Q: What does r2SCAN+rVV10 give for the band of the antisymmetric Si-C stretch of CH3 bonded to Si (mixed with the rock of CH3 bonded to Si; one mode per cell) at the reacting site after the step O-H* + SiMe3(NMe2) → O-SiMe3* + HNMe2 on Q³ α-cristobalite SiO2(101) surface (4.9 SiOH nm⁻²) (1.6 nm² surface cell) (remark: not checked against measurements; the product may have lower forms; less sure, as it couples to atoms that were held)?
A: The infrared intensity (per cell, field normal to the surface) is 0.0 km/mol.